ωB97M-V//r2SCAN+rVV10 gives the reaction [C11H19O2]* + Ru(tmm)(CO)3 → [C11H19O2]Ru(tmm)(CO)2* + CO (Ru(tmm)(CO)3 = tricarbonyl(trimethylenemethane)ruthenium) at a full inhibitor layer of 2,2,6,6-tetramethyl-3,5-heptanedione (enol) (bound by Hthd + NH2* → C11H19O2* + NH3; 1.7 per nm²) on non-crystalline Si3N4 with 4.3 surface NH2 and 4.3 surface NH per square nanometer (1.16 nm² of surface per supercell) (remark: not checked against measurements; an unconfirmed saddle; its edge-sharing tetrahedra may be unusually reactive; one patch of a glass that a learned potential made; the slab has a lower form) an apparent barrier (transition state vs. separated reactants) of 1.82 eV and an activation barrier relative to the adsorbed state of 2.41 eV.
r2SCAN+rVV10 gives the reaction Si-O + HCl → Si-Cl + H-O of one molecule with one Si-O bond in non-crystalline SiO2 (avg. over 3 typical bond sites) (remark: barely checked against measurements; a learned potential made the glass; probably about 0.2 eV too low, to judge by coupled cluster on molecules; at some sites the attacked bond doesn't fully break) a transition state energy ETS (referenced to the free gas and pristine glass) of 1.56 eV and an energy barrier relative to the most stable pre-reaction complex at the bond of 1.82 eV.
optB88-vdW//r2SCAN+rVV10 gives the reaction Mo(NtBu)2(NMe2)2 → Mo(NtBu)2(NMe2)* + NMe2* (Mo(NtBu)2(NMe2)2 = bis(tert-butylimido)bis(dimethylamido)molybdenum) at a full inhibitor layer of 3-hexyne (bound by hexyne → C6H9* + ½ H2; 3.3 per nm²), less one molecule per cell, on clean molybdenum (110) surface (1.54 nm² of surface per supercell) (remark: not checked against measurements; from a constrained structure, not a true saddle) an apparent barrier (transition state vs. separated reactants) of 2.09 eV, an activation barrier relative to the adsorbed state of 3.26 eV and a change in transition-state energy due to the inhibitor (inhibited − uninhibited, most favorable site on each) of 6.12 eV.
optB88-vdW//r2SCAN+rVV10 predicts that the reaction Hf(MeCp)2Me(OMe) → Hf(MeCp)2(OMe)* + Me* (Hf(MeCp)2Me(OMe) = methoxo(methyl)bis(methylcyclopentadienyl)hafnium) on bare W(110) (1.13 nm² cell) (remark: r2SCAN+rVV10 missed its lab check on barriers; a lower path may exist; crowded by its periodic images; the saddle may be that of another motion) has an apparent barrier (transition state vs. separated reactants) of -2.41 eV.
optB88-vdW//r2SCAN+rVV10 predicts that the reaction [C6H5N]H* + Mo(NMe2)4 → [C6H5N]Mo(NMe2)3* + HNMe2 (Mo(NMe2)4 = tetrakis(dimethylamido)molybdenum) at a full inhibitor layer of aniline (bound by aniline + OH* → C6H6N* + H2O; 4.5 per nm²) on amorphous Al2O3 film surface with an areal OH density of 7.2/nm² (1.11 nm² of surface per supercell) (remark: not checked against measurements; from a constrained structure, not a true saddle; one patch of a glass that a learned potential made; the slab has a lower form) has an apparent barrier (transition state vs. separated reactants) of 5.25 eV and an activation barrier relative to the adsorbed state of 6.12 eV.
optB88-vdW//r2SCAN+rVV10 predicts that the reaction TiCl4 → TiCl3* + Cl* at a full inhibitor layer of bis(dimethylamino)dimethylsilane (bound by SiMe2(NMe2)2 → SiC6H17N2* + ½ H2; 1.9 per nm²), less one molecule per cell, on clean ruthenium (0001) surface (1.57 nm² of surface per supercell) (remark: not checked against measurements) has an apparent barrier (transition state vs. separated reactants) of -2.90 eV, an activation barrier relative to the adsorbed state of 0.15 eV, a change in transition-state energy due to the inhibitor (inhibited − uninhibited, most favorable site on each) of -0.22 eV and a ΔE_rxn (separated reactants → adsorbed products) of -3.12 eV.
optB88-vdW//r2SCAN+rVV10 predicts that the reaction Ru(PhEt)(Et-chd) → Ru(PhEt)* + Et-chd* (Ru(PhEt)(Et-chd) = (1-ethyl-1,4-cyclohexadiene)(ethylbenzene)ruthenium) at a full inhibitor layer of aniline (bound by aniline → C6H6N* + ½ H2; 4.5 per nm²) on bare TiN(100) surface (1.78 nm² of surface per supercell) (remark: not checked against measurements; a structure isn't fully relaxed; a surface atom is drawn up, over an unknown barrier; from a constrained structure, not a true saddle; its electronic state is in doubt) has an apparent barrier (transition state vs. separated reactants) of 5.29 eV, an activation barrier relative to the adsorbed state of 6.05 eV and a change in transition-state energy due to the inhibitor (inhibited − uninhibited, most favorable site on each) of 5.31 eV.
r2SCAN+rVV10 gives the reaction HfCpCl3 → HfCl3* + C5H5* (HfCpCl3 = trichloro(cyclopentadienyl)hafnium) at a full inhibitor layer of butanethiol (bound by BuSH → C4H9S* + ½ H2; 6.1 per nm²) on clean copper (111) surface (1.48 nm² of surface per supercell) (remark: not checked against measurements; a surface atom is drawn up, over an unknown barrier; from a constrained structure, not a true saddle; its electronic state is in doubt) an apparent barrier (transition state vs. separated reactants) of 4.37 eV, an activation barrier relative to the adsorbed state of 4.73 eV and a change in transition-state energy due to the inhibitor (inhibited − uninhibited, most favorable site on each) of 4.51 eV.
optB88-vdW//r2SCAN+rVV10 predicts that the reaction [C2H5O]* + HfCp(NMe2)3 → NMe2* + [C2H5O]Hf(C5H5)(NMe2)2 (HfCp(NMe2)3 = (cyclopentadienyl)tris(dimethylamido)hafnium) at a full inhibitor layer of ethanol (bound by EtOH + OH* → C2H5O* + H2O; 5.9 per nm²), less one molecule per cell, on amorphous HfO2 film surface with an areal OH density of 6.7/nm² (1.19 nm² of surface per supercell) (remark: not checked against measurements; a higher saddle may lie on the way; from a constrained structure, not a true saddle; one patch of a glass that a learned potential made; the constraint may raise the top) has an apparent barrier (transition state vs. separated reactants) of 1.92 eV and an activation barrier relative to the adsorbed state of 3.12 eV.